ZrVS4 in Pc was studied in BLYP, where its magnetic moment equals 0.2 μB per atom.
The (100) facet of PrFeSi in P4/nmm (4.0 Å thick) was studied in PBEsol (remark: doubtful), where its magnetic moment equals 0.4 μB per atom.